DFT results

When Bi₂PTe₃I₂Br in Cm is calculated with HSE, the calculated band gap is 1.4 eV. We ran r²SCAN on Lu₂ScAl₅O₁₂ in I4₁/acd and found that its density is 5.80 g/cm³ and its cohesive energy is 6.77 eV/atom. When RbNaAl₂Te₄ in C2/c is calculated with HSE, the calculated band gap is 2.7 eV. We ran r2SCAN0 on Ba₂Si₅O₁₂ in P2₁3 and found that its formation energy is -3.1 eV/atom.